DFT results

| formula | space group | system | functional | remark | principal ¹⁹⁷Au hyperfine value (smallest in size) [MHz] | principal ¹⁹⁷Au hyperfine value (middle in size) [MHz] | principal ¹⁹⁷Au hyperfine value (largest in size) [MHz] | core-polarization part of the isotropic ¹⁹⁷Au hyperfine coupling [MHz] |
|---|---|---|---|---|---|---|---|---|
| beta-Si3N4 | P63/m | Au on Si's site, charge -2, spin 1/2, about C1 symmetry, nucleus: Au with 4 N at 2.04 to 2.16 Å, part of the defect and with the most spin | HSE06 | transition-metal guests' couplings missed their lab check; the orbital term is left out, and may be large | -7.57 | -59.3 | -96.8 | -68.0 |